Simulation summary

When the (001) surface of Fe2Pd7 in Fmmm (11.6 Å film) is calculated with optPBE-vdW, the density of states within about 0.2 eV of the Fermi level is 0.811 states/eV per atom, the spin polarisation near the Fermi level is -51.42 % and the largest spin moment on one atom is 3.312 μB.
We ran DFT-r2SCAN on a monoclinic Pd₂NiF₈(100) slab in C2/m (film 13.4 angstroms in thickness) (remark: not the ground state) and found that its density of states within about 0.2 eV of the Fermi level is 0.243 states/eV per atom, its spin polarisation near the Fermi level is 5.82 % and its largest spin moment on one atom is 1.684 μB.